First-principles data

* gas-phase reaction BiH2(CF3) → BiH + CHF3: transition-state theory on CCSD(T)//PBE0-D3(BJ) (remark: not checked against measurements; the products need a change of spin) log10 k_uni (s⁻¹) in the high-pressure limit at 200 °C -4.9, log10 k_uni (s⁻¹) in the high-pressure limit at 300 °C -1.7, log10 k_uni (s⁻¹) in the high-pressure limit at 400 °C 0.6
* gas-phase reaction TaH(OEt)4 → Ta(OEt)3 + EtOH: transition-state theory on PBE0-D3(BJ) (remark: not checked against measurements; the saddle lies below the separated products) log10 k_uni (s⁻¹) in the high-pressure limit at 200 °C -12.2, log10 k_uni (s⁻¹) in the high-pressure limit at 300 °C -7.7, log10 k_uni (s⁻¹) in the high-pressure limit at 400 °C -4.6
* the gas-phase reaction Mg(OiPr)2 → Mg(OH)(OiPr) + propene: transition-state theory on CCSD(T)//PBE0-D3(BJ) (remark: not checked against measurements) log10 k_uni (s⁻¹) in the high-pressure limit at 200 °C -16.1, log10 k_uni (s⁻¹) in the high-pressure limit at 300 °C -10.9, log10 k_uni (s⁻¹) in the high-pressure limit at 400 °C -7.2
* gas-phase reaction Si(NHtBu)4 → Si(NH2)(NHtBu)3 + Me2C=CH2: transition-state theory on ωB97M(2)//PBE0-D3(BJ) (remark: not checked against measurements) log10 k_uni (s⁻¹) in the high-pressure limit at 200 °C -18.1, log10 k_uni (s⁻¹) in the high-pressure limit at 300 °C -12.6, log10 k_uni (s⁻¹) in the high-pressure limit at 400 °C -8.8